Ca-doped wurtzite ZnS with Ca on 4.17% of cation sites (stress-free, one quasi-random Zn46Ca2S48 cell) was studied in r²SCAN+rVV10, where its average effective coordination number of Zn equals 4.0, its mean bond length around Zn equals 2.330 Å, its average effective coordination number of Ca equals 4.0, its mean bond length around Ca equals 2.630 Å, its average effective coordination number of S equals 3.9 and its mean bond length around S equals 2.335 Å.